First-principles data

crystal & space group & method & result \\
\hline
Al20V2Y & Fd-3m, #227 & r2SCAN & interband ε2 (0.5 eV) 147; interband ε2 (0.75 eV) 125; interband ε2 (1 eV) 94; interband ε2 (1.25 eV) 62; interband ε2 (1.5 eV) 43; interband ε2 (2 eV) 28 \\
MnZn6 & Fm-3m, #225 & r2SCAN & interband ε2 (3 eV) 16; interband ε2 (5 eV) 5.5 \\